Calculated properties

compound & symmetry & theory & result \\
\hline
cesium ytterbium selenide CsYbSe$_{2}$ & P6$_{3}$/mmc & r2SCAN+rVV10 & unsigned on-site spin magnetic moment (Yb, w/ SOC) 0.61 μB \\
sodium copper protactinium selenide Na$_{2}$Cu$_{2}$PaSe$_{4}$ & C2/m & r²SCAN & unsigned on-site spin magnetic moment (Pa, w/ SOC) 0.88 μB \\
MgNiPuO6 & C2/c & r2SCAN+U & unsigned on-site spin magnetic moment (Ni, w/ SOC) 0.98 μB; unsigned on-site spin magnetic moment (Pu, w/ SOC) 1.02 μB; net spin moment with SOC 0.05 μB per formula unit \\
rubidium mercury neptunium bromide Rb$_{2}$HgNpBr$_{6}$ & R3 & r2SCAN+U & unsigned on-site spin magnetic moment (Np, w/ SOC) 2.85 μB; net spin moment with SOC 2.88 μB per formula unit \\
thallium copper manganese selenide TlCuMnSe$_{2}$ & I$\bar{4}$m2 & r²SCAN & unsigned on-site spin magnetic moment (Mn, w/ SOC) 4.06 μB \\
PuGeF6 & R-3m & r2SCAN+U & unsigned on-site spin magnetic moment (Pu, w/ SOC) 3.39 μB \\
Ni3Pd2Pt & P-1 & r²SCAN & unsigned on-site spin magnetic moment (Ni, w/ SOC) 0.97 μB; unsigned on-site spin magnetic moment (Pd, w/ SOC) 0.28 μB; unsigned on-site spin magnetic moment (Pt, w/ SOC) 0.36 μB; net spin moment with SOC 3.55 μB per formula unit \\
Co-Ru-Ir compound Co$_{3}$RuIr$_{3}$ & P6$_{3}$/m & r²SCAN & unsigned on-site spin magnetic moment (Co, w/ SOC) 1.94 μB; unsigned on-site spin magnetic moment (Ru, w/ SOC) 0.87 μB \\